Mg2HfCu9 (R-3m), Pt substituting for Cu (site 1 of 3), 1 in 36; BEEF-vdW; DOS within ~0.4 eV of E_F: 0.486 states/eV per atom
SrIn6Ga2 (P4/mmm, tetragonal), neutral antisite In on the Sr sublattice, 36-atom supercell; GGA-PBEsol; DOS within ~0.4 eV of E_F: 0.445 states/eV per atom
HfNi4Si2 (P4_2/mnm, tetragonal), Ga substitutional on Si, 1 out of 8; r²SCAN; DOS within ~0.4 eV of E_F: 0.723 states/eV per atom
Ti2CGe (R-3m, rhombohedral), neutral C vacancy, 28-atom supercell; r²SCAN; DOS within ~0.4 eV of E_F: 0.528 states/eV per atom